DFT results

Q: What does r2SCAN+SOC give for the neutral point defect V(Ge) (next to 3 Si and 1 Sn) in SnGe3Si (Cm, No. 8) (30 atoms per supercell, pure elements as reference) (remark: doubtful: it includes the strain energy of another functional's geometry)?
A: The ΔEf is 1.8 eV.

Task: estimate the HSE result for the neutral point defect V(Ir) in IrGe4 (C2/c, No. 15) (30-atom host supercell, Ir-rich regime) (remark: doubtful: it includes the strain energy of another functional's geometry).
Answer: ΔEf 2.8 eV